the reaction CH3C(C)CHC(C)CH2* → CH3C(C)CH* + CH2CC* on Ru(10-15) | optB88-vdW//rev-vdW-DF2 (remark: not checked against measurements) | reaction energy E_rxn, non-interacting separate adsorbates: 0.19 eV
CaCuIn2 (Cmcm, No. 63), DFT-r2SCAN optimised structure, a_0 < c_0 < b_0 | PBEsol | ballistic-limit conductance per cross-sectional area, current crossing the (001) plane: 0.378 ×10¹⁵ S/m² | ballistic-limit conductance per cross-sectional area, current crossing the (100) plane: 0.423 ×10¹⁵ S/m² | ballistic-limit conductance per cross-sectional area, current crossing the (010) plane: 0.338 ×10¹⁵ S/m² | ballistic-limit conductance per cross-sectional area, current crossing the (110) plane: 0.422 ×10¹⁵ S/m² | ballistic-limit conductance per cross-sectional area, current crossing the (101) plane: 0.424 ×10¹⁵ S/m² | ballistic-limit conductance per cross-sectional area, current crossing the (011) plane: 0.388 ×10¹⁵ S/m²